First-principles data

According to DD-PBE0 on HSE06 geometries, interstitial Fe in 4H-SiC [P63mc] (4H polytype, charge -1, spin 1/2, about C1 symmetry) has a total spin population on the C atoms of 0.13 electrons, a total spin population on the Fe atoms of 0.88 electrons and a total spin population on the Si atoms of -0.01 electrons.